Computed values

formula, space group, case, theory, result
trigonal Pd-Au-Cu compound PdAu₂Cu₉, P3̄m1, -, optPBE-vdW, "near-Fermi-level density of states (DOS, window half-width ≈ 0.4 eV) 0.282 states/eV per atom"
monoclinic ordered V₅In₀.₅Ga₀.₅, C2/m, under biaxial strain of -1% in the (100) plane, PBEsol, "near-Fermi-level density of states (DOS, window half-width ≈ 0.4 eV) 0.949 states/eV per atom; strain-induced change in total energy 2.554 meV atom⁻¹; mean in-plane stress (negative in compression) -3.063 GPa"